La₂MnZnN (space group P4/mmm, #123), neutral missing La atom (v_{La}), 30-site supercell, all Δμ = 0 relative to the elemental phases | hybrid DFT (HSE06) (remark: doubtful: it includes the strain energy of another functional's geometry) | defect formation energy: 3.2 eV
Ir₃PtGa₄ (space group P4/mmm, #123), neutral antisite Ga on the Ir sublattice (Ga_{Ir}) (next to 8 Ga, 5 Ir and 1 Pt), 32-site supercell, all Δμ = 0 relative to the elemental phases | PET-OMAD-S (machine-learned potential) | defect formation energy: 1.3 eV
Sr₂PdZn (space group R3m, #160), neutral interstitial Zn (Znᵢ), 28-site supercell, all Δμ = 0 relative to the elemental phases | r2SCAN+D3(BJ)-ATM | defect formation energy: 0.1 eV
LaNiGe (space group P6₃/mmc, #194), neutral missing Ni atom (v_{Ni}), 24-site supercell, all Δμ = 0 relative to the elemental phases | DFT-LDA | defect formation energy: 1.1 eV
AgAl₅ (space group P4/mmm, #123), neutral missing Al atom (v_{Al}) (site 3 of 3), Al-rich case, periodic cell with 24 atoms | DFT (r2SCAN) (remark: doubtful) | defect formation energy: 0.6 eV
SrIn₈ (space group I4/mmm, #139), neutral interstitial Sr (Srᵢ), In-rich case, periodic cell with 27 atoms | DFT (PBEsol) (remark: doubtful: the cells may differ in a second way, such as a distortion that only some of them made, so their differences needn't come from the stated change) | defect formation energy: 1.0 eV
YbGa₂Al₂ (space group I4/mmm, #139), neutral N at an interstitial site (Nᵢ), 25-site supercell, all Δμ = 0 relative to the elemental phases | SOGGA (remark: doubtful: it includes the strain energy of another functional's geometry) | defect formation energy: -0.3 eV
CaPd₄Al₆ (space group P6̄m2, #187), neutral missing Al atom (v_{Al}) (12-fold site), 33-site supercell, all Δμ = 0 relative to the elemental phases | DFT (r2SCAN) | defect formation energy: 1.9 eV
Rb₃MnH₅ (space group I4/mcm, #140), neutral missing H atom (v_{H}) (1-fold site), 36-site supercell, all Δμ = 0 relative to the elemental phases | MACE-MPA-0+D3(BJ) (machine-learned potential) (remark: not the ground state) | defect formation energy: 0.9 eV
NaPSe₃ (space group P1̄, #2), neutral missing Na atom (v_{Na}), 30-site supercell, all Δμ = 0 relative to the elemental phases | AM05 (remark: doubtful: it includes the strain energy of another functional's geometry) | defect formation energy: 2.8 eV
WMoSe₂Te₂ (space group Pmm2, #25), neutral missing Mo atom (v_{Mo}) (next to 4 Se and 2 Te), 24-site supercell, all Δμ = 0 relative to the elemental phases | hybrid DFT (HSE06) (remark: doubtful: it includes the strain energy of another functional's geometry) | defect formation energy: 5.2 eV
HfTiGe (space group P4/nmm, #129), neutral antisite Ti on the Ge sublattice (Ti_{Ge}), 24-site supercell, all Δμ = 0 relative to the elemental phases | PET-OMat-S (machine-learned potential) | defect formation energy: 3.2 eV
RbK₂H₂F (space group I4/mmm, #139), neutral missing F atom (v_{F}), 30-site supercell, all Δμ = 0 relative to the elemental phases | hybrid DFT (HSE06) (remark: doubtful: it includes the strain energy of another functional's geometry) | defect formation energy: 6.3 eV
BaMnO₃ (space group R3m, #160), neutral missing O atom (v_{O}) (site 1 of 3), 30-site supercell, all Δμ = 0 relative to the elemental phases | r2SCAN+rVV10 | defect formation energy: 3.6 eV
Y2Pt3CuGe4 (space group P-4m2), neutral Ge vacancy (site 1 of 3), 30-atom cell, from the pure elements | MACE-MPA-0 (machine-learned potential) | defect formation energy: 0.9 eV
Cd₂HgZn₃Te₆ (space group Pm, #6), neutral missing Cd atom (v_{Cd}) (site 1 of 2), 24-site supercell, all Δμ = 0 relative to the elemental phases | N12 (remark: doubtful: it includes the strain energy of another functional's geometry) | defect formation energy: 2.3 eV